Simulation summary

At the PBEsol level, Ca2VPtO6 (space group C2/m, monoclinic) shows a mass density of 6.442 g cm⁻³, a mean nearest-neighbor separation of 2.030 Å, an a of 9.839 Å, a b of 3.046 Å, a unit-cell parameter c of 7.263 Å and a ∠(a, c) of the conventional cell of 91.06 deg.

At the PET-MAD-S 1.6 (machine-learned potential) level, ordered Ta0.5Nb0.5P (space group P3m1, trigonal) shows a lowest optical-branch frequency at the BZ center (negative for an imaginary mode) of -61.76 cm^-1.

According to HSE06@PBE, AlBAs2 (space group I2_12_12_1, orthorhombic) (-3% uniaxial strain along [001]) has a calculated energy gap of 1.21 eV.

At the LDA level, ordered Ga0.5Al0.5N (space group P3m1, trigonal) shows an E_form of -1.19 eV/atom.

According to r2SCAN, HoAgSe2 (space group I4_1/amd, tetragonal) has a largest local magnetic moment (spin contribution) of 3.834 μB.

According to MACE-MPA-0 (machine-learned potential), BaReSbBi (space group I4/mmm) has a lowest optical-branch frequency at the BZ center (negative for an imaginary mode) of -98.91 cm^-1.

According to PET-OMAD-S (machine-learned potential), Sc2In2Al3N7 (space group Cm, monoclinic) has a volume per atom of 10.4 Å³ per atom.

According to PET-OMat-S (machine-learned potential), ZrMoN2 (space group R-3m) (remark: without LO-TO splitting) has a top zone-centre optical mode of 551 cm^-1.

According to PBE, Zr2PtNiSi4 (space group Pm, monoclinic) (-1% biaxial strain in the (001) plane) has a density of states within about 0.2 eV of the Fermi energy of 0.276 states/eV per atom, a strain energy per atom of 2.156 meV/atom and a direction-averaged in-plane stress σip (positive for tension) of -2.249 GPa.

At the PBE level, La2Ni3Si6 (space group Cmcm, orthorhombic) shows a net magnetic moment μ of 0.00 μB per atom.

According to PBEsol, Hf4C3N (space group R-3m, rhombohedral) has a calculated energy gap of 0.00 eV.

According to HSE06@PBE, In2Ge2O5 (space group P-3m1) has a calculated direct gap Eg,dir of 1.309 eV.

According to PBE, Hf8O13 (space group R-3) has a mass density of 9.144 g cm⁻³, a mean nearest-neighbor separation of 2.084 Å, an a of 8.300 Å, a unit-cell parameter c of 14.94 Å and a mean radius of the first coordination shell around the hafnium site of 2.148 Å.

At the rev-vdW-DF2 level, ordered Mg0.5Zn0.5Cl2 (space group P-4m2, tetragonal) shows an electron band mass of 0.44 m_e.

According to PBEsol, Na2HCl (space group R-3m) (-1% biaxial strain in the (10-10) plane) has a strain energy per atom of 0.824 meV/atom and a direction-averaged in-plane stress σip (positive for tension) of -0.462 GPa.

At the MEAM (force field) level, MnFeNi6 (space group P4/mmm, tetragonal) shows a VRH shear modulus G of 82.13 GPa, an E_VRH of 213.9 GPa, an elastic modulus C11 of 259.6 GPa, an elastic modulus C12 of 140.5 GPa, an elastic modulus C13 of 140.6 GPa and an elastic modulus C33 of 261.2 GPa.